Simulation summary

Ba1 Cd4 Sb4 Sr1 (P2/m) by r²SCAN → volume 31.8 Å³/atom
Hf1 O9 Pb3 Zr2 (Cmmm) by MACE-MPA-0 (machine-learned potential) (remark: without LO-TO splitting) → highest optical phonon frequency at Γ 777 cm⁻¹